DFT results

- α-cristobalite SiO2(101) with 4.9 Q³ silanols/nm², N atom (in C7H10HfN; bonded to 2 C and Hf; accepting an H bond from O) of the adsorbed product of the step O-Hf(C5H5)(NMe2)2* → O-Hf(C5H5)(NMeCH2)* + HNMe2 (earlier: HfCp(NMe2)3 binds at O-H and loses NMe2 as HNMe2), surface coverage 0.61 nm⁻²: r2SCAN ΔSCF on r2SCAN+rVV10 geometries (remark: not checked against measurements; the product may have lower forms) N 1s core-level shift relative to N bonded to 2 C and one Hf in gas-phase CpHf(NMe2)3 -0.24 eV, N 1s core-level shift in the initial-state approximation, referenced to N bonded to 2 C and Hf in gaseous tris(dimethylamido)cyclopentadienylhafnium 0.33 eV, final-state term of ΔE_B(N 1s) relative to N bonded to 2 C and Hf in gaseous Hf(C5H5)(NMe2)3 -0.57 eV